DFT results

cassiterite (stannic oxide), O-site C, net spin 0 μB at charge +6 and 1 μB at charge +5 by DD-r²SCAN (remark: it has rearranged away from the named sites; the same atoms are lower as another defect; one charge is never the lowest (negative U); an unsure charge correction; from an extrapolated curve; such barriers missed their lab check, and real ones can be far lower) => classical capture barrier from the configuration-coordinate curves (electron capture at charge +6) 0.51 eV, Marcus capture barrier (electron capture at charge +6) 0.36 eV, Marcus capture barrier (hole capture at charge +5) 0.28 eV
β-gallia, complex formed by a missing O atom and Ga-site Zr, on the Ga site with 6 O neighbours at a mean 2.00 Å and the O site with 4 Ga neighbours at a mean 2.01 Å, net spin 1 μB at charge +2 and 0 μB at charge +1, in a metastable form at charge +2 and +1 by DD-r²SCAN (remark: one charge is never the lowest (negative U); the pair isn't bound at some charges; from an extrapolated curve; such barriers missed their lab check, and real ones can be far lower) => classical capture barrier from the configuration-coordinate curves (electron capture at charge +2) 0.32 eV
β-trisilicon tetranitride, complex formed by Si-site C and Si-site B, net spin 2 μB at charge +1 and 1 μB at charge 0, in a metastable form at charge +1 by HISS (remark: such barriers missed their lab check, and real ones can be far lower) => classical capture barrier from the configuration-coordinate curves (hole capture at charge 0) 0.02 eV, Marcus capture barrier (hole capture at charge 0) 0.03 eV
anatase TiO2 [I41/amd], N on O's site, net spin 1 μB at charge +2 and 0 μB at charge +1, in a metastable form at charge +1 by HSE06 (remark: one charge is never the lowest (negative U); it has rearranged away from the named sites; a lower electronic state was found; one vibration describes it poorly; the host also self-traps holes; such barriers missed their lab check, and real ones can be far lower) => classical capture barrier from the configuration-coordinate curves (hole capture at charge +1) 0.76 eV, Marcus capture barrier (hole capture at charge +1) 0.45 eV